compound  symmetry  system  theory  remark  result
zinc-blende GeSi  -  magnesium at the germanium position, ordered approximant, net defect charge -2 e, 1×10²⁶ defects/m³, e-ph scattering omitted  HSE06 (partly with r2SCAN force constants) + T-matrix and Boltzmann transport  the same calculation in r2SCAN missed its lab check on dopants that give free carriers; the change in the bonds probably reaches beyond the atoms calculated; the real, disordered material conducts heat much less well  drop in κ_lat at T = 300 K 59 %; Δ(1/κ) at 300 K 11 m K/kW
YAG (Al5O12Y3)  #230  carbon interstitial defect  DFT-HSE06  a lower state may be missing; the host's gap may be too narrow; this method missed its lab check  trap level E_t − E_v (+4/+2) 2.84 eV; trap depth E_c − E_t (+4/+2) 3.46 eV; trap level E_t − E_v (+2/+1) 3.54 eV; trap depth E_c − E_t (+2/+1) 2.76 eV; trap level E_t − E_v (+1/0) 4.03 eV; trap depth E_c − E_t (+1/0) 2.26 eV
an O vacancy near the interface of amorphous Al2O3 on amorphous SiO2  -  2.1 Å into the amorphous Al2O3 from interface 1, total charge +1, reaction: H in the O vacancy → the vacancy + H on a nearby anion  HISS + transition-state theory with a kT/h prefactor  one path at one site in one model; not checked against measurements  base-10 logarithm of the zero-point-corrected forward rate in s⁻¹ at 125 °C -27.4; base-10 logarithm of the zero-point-corrected forward rate in s⁻¹ at 400 °C -10.7
CH2 adsorbed on Al-terminated θ-CuAl2(001) precovered with 4.1 CH3 per nm²  -  1.46 nm² cell  optB88-vdW//rev-vdW-DF2  the same calculation in rev-vdW-DF2 missed its lab check on clean surfaces; the surface itself rearranges  energy of formation from CH4(g) and H2(g) 0.09 eV; ΔΔE_ads vs. clean surface (positive = weaker binding) -0.11 eV